SrCaSe4 (C2, monoclinic) by PET-OMat-S (machine-learned potential) → mixing energy relative to SrSe2 and CaSe2 in the C2/c structure 2.739 meV atom⁻¹
SrCa3Se8 (P2) by AM05 → mixing energy relative to SrSe2 and CaSe2 in the C2/c structure 3.360 meV atom⁻¹